DFT results

| formula | space group | system | theory | remark | result |
|---|---|---|---|---|---|
| Mg2GeO4 | P4122 | (001) surface | r²SCAN | - | surface energy 1.3 J/m² |
| SrSc₇Hf₈N₁₆ | R3̄m, #166 | - | r²SCAN | - | energy of formation -2.0 eV per atom |
| HgAl₂O₄ | Fd3̄m, #227 | - | r²SCAN | - | density 7.00 g/cm³; energy above competing phases 104 meV/atom; cohesive energy 5.08 eV/atom |
| CrW2N3 | Cmcm | - | r²SCAN | - | volume 10 Å³ per atom |
| SrCeGd₁₁Cu₃O₂₄ | P1, #1 | (101̄) face | r²SCAN | may be polar | surface energy 1.1 J/m² |
| MgZn₂O₃ | Cmc2₁, #36 | (010) face | r²SCAN | on (010), with the saddle 0.02 eV below the gas | barrier to splitting gaseous H2 in r2SCAN 0 eV |
| MnIrBi₄ | P2₁2₁2, #18 | - | r²SCAN+rVV10 | - | largest atomic moment 3.77 μB; magnetisation 0.25 T; size of the spin polarisation at Fermi level 30 %; lead of parallel spins over the best other order 13 meV per magnetic atom |
| KBa2IrO6 | P21/c | - | r²SCAN | the crystal is unstable | energy to give off O2 0.26 eV per molecule |
| Co₂TiGa | Fm3̄m, #225 | (210) face | r²SCAN | - | work function 4.1 eV |
| In₇Ga₆SbP₁₄ | R3, #146 | - | r²SCANh | - | net moment 0.0 μB per atom |
| RhAuSn₄ | P4/mmm, #123 | - | r²SCAN | - | density 9.27 g/cm³; energy above competing phases 24 meV/atom; states at Fermi level 0.34 per eV per atom |
| NaSrTiTaN₄ | P4/nmm, #129 | - | r²SCAN | - | bulk modulus 113 GPa |
| half-Heusler LiGaSn | - | (100) face | r²SCAN | - | surface energy 0.7 J/m² |
| Ba4V2O8Te | Cc | (010) surface | r²SCAN | - | surface energy 0.6 J/m² |
| YPd₅Ag₄ | Cmmm, #65 | (151) face | r²SCAN | - | work function 4.3 eV |
| InAl₄N₅ | Cmc2₁, #36 | - | the study of doping limits (r²SCAN, against HSE06's band edges) | - | p-type doping limit above the valence-band top 0.32 eV; n-type doping limit below the conduction-band bottom -0.12 eV; higher doping limit 0.32 eV |